When ScCu₂Ga (P6₃/mmc, No. 194) is calculated with r2SCAN, the states at the Fermi level is 0.53 per eV per atom.
We ran r2SCAN+rVV10 on C₁₈H₁₆F₄N₂ (P1̄, No. 2) and found that its electron mass (at 17° from [110]) is 3.4 m_e and its electron mass (at 20° from c) is 5.5 m_e.
When HfZnAl2 (P4/mmm) is calculated with r2SCAN, the states at Fermi level with spin-orbit coupling is 0.24 per eV per atom and the cohesive energy with spin-orbit coupling is 4.09 eV/atom.
We ran r2SCAN on LaRhIrGe₂ (P4/nmm, No. 129) and found that its states at the Fermi level per eV per atom of its element (La 5d) is 0.70, its states at the Fermi level per eV per atom of its element (La 4f) is 0.091, its states at the Fermi level per eV per atom of its element (Rh 4d) is 0.43, its states at the Fermi level per eV per atom of its element (Ir 5d) is 0.54, its states at the Fermi level per eV per atom of its element (Ge 4s) is 0.056 and its states at the Fermi level per eV per atom of its element (Ge 4p) is 0.38.
We ran r2SCAN on Hf₄Co₂In₃Ga₂ (P2/m, No. 10) and found that its largest spin moment within a sphere is 0.88 μB.
When La6Mg23Ru (Fm-3m) is calculated with r2SCAN, the electrons per atom (filled shells, La 5d) is 2.7, the band centre from the Fermi level (filled shells, La 5d) is -1.42 eV, the electrons per atom (filled shells, La 4f) is 0.1, the band centre from the Fermi level (filled shells, La 4f) is -1.28 eV, the electrons per atom (filled shells, Ru 4d) is 7.4 and the band centre from the Fermi level (filled shells, Ru 4d) is -2.22 eV.
We ran r2SCAN on K₂Ti₂O₃Se₂ (C2/m, No. 12) and found that its nearest neighbours (Ti–O) is 1.87 Å, its nearest neighbours (Ti–Se) is 2.32 Å and its nearest neighbours (K–O) is 2.98 Å.
When Ca₂MgZn (P4/mmm, No. 123) is calculated with r2SCAN, the plasma frequency is 5.40 eV, the rms Fermi velocity is 6.79 ×10⁵ m/s, the resistivity times mean free path is 12.6 ×10⁻¹⁶ Ω m², the lowest plasma frequency is 5.26 eV, the highest plasma frequency is 5.66 eV and the resistivity times mean free path along best axis is 11.5 ×10⁻¹⁶ Ω m².
We ran r2SCAN on La₂AlGe₃ (Pmm2, No. 25) and found that its mean Bader charge (La) is 1.42 e, its mean Bader charge (Al) is 0.89 e and its mean Bader charge (Ge) is -1.24 e.
When Ti₂NbSi₂ (P4/mbm, No. 127) is calculated with r2SCAN, the mean Bader basin volume (Ti) is 10.5 Å³, the mean Bader basin volume (Nb) is 17.9 Å³ and the mean Bader basin volume (Si) is 18.9 Å³.
We ran r2SCAN on La₆N₅S (C2/m, No. 12) and found that its electrons per atom (filled shells, S 3p) is 4.4 and its band centre from the Fermi level (filled shells, S 3p) is -4.21 eV.
When MnAu2(CN)8·8H2O (P-1) is calculated with r2SCAN+rVV10 shifted to the HSE06 gap, the onset of direct absorption at 1 per μm is 3.70 eV, the calculated onset above band gap is 0.12 eV, the onset of direct absorption at 10 per μm is 3.95 eV, the direct absorption at 589 nm is 0.00 per μm and the efficiency of an ideal solar cell 0.5 μm thick by direct absorption is 0.7 %.